At the DFT-PBE level, PtNi3Si4 in Pmc21 (-2% uniaxial strain along [100]) shows a longest distance from Ni to its first shell of neighbours of 2.811 Å and a mean transverse strain of 0.755 %. According to DFT (LDA), LiTlF4 in R-3m, No. 166 has an electron effective mass of 0.61 m_e. According to optB88-vdW, WMoS4 in P-6m2 (+1.5% biaxial strain in the (0001) plane) (remark: without LO-TO splitting) has a highest zone-center phonon of 444 cm-1. According to DFT-PBE, LiCNi3 in Pm-3m, No. 221 has a bulk modulus of 164 GPa. At the GLLB-SC level, InGa2P3 in P3m1 (+1.5% biaxial strain in the (0001) plane) (remark: doubtful: the result may have an error that comes from the set-up or the analysis) shows an electron effective mass of 0.15 m_e. According to LAK, MoCrO6 in Amm2, No. 38 (+1.5% biaxial strain in the (001) plane, other dimensions held) has a hole mass (harmonic mean over directions) of 1.592 m_e. At the DFT (r2SCAN) level, InCl in Cmcm, No. 63 shows a computed band gap of 0.98 eV. At the PBE+D3(BJ) level, AlBP2 in P-3m1 (at 4 GPa) shows a volume of 13.7 Å³/atom. At the hybrid DFT (HSE06) level, Cs2CaH2Cl2 in P4/mmm, No. 123 (on the lattice of Rb2CaH2Cl2) shows a computed band gap of 5.01 eV. According to LAK, BaPbTi2O6 in Pmm2 (on the lattice of SrPbTi2O6) has a computed band gap of 2.73 eV. At the DFT-PBEsol level, HfSnZr2O6S2 in Fmm2, No. 42 shows a volume of 14.5 Å³/atom. At the DFT-PBE level, GaInAsSb in P3m1, No. 156 (+1.5% biaxial strain in the (0001) plane) shows a volume of 30.6 Å³/atom.